Computed values

Sn4PtS8Se2 [Cm] was studied in optB88-vdW, where its conduction-band effective mass equals 0.61 m_e.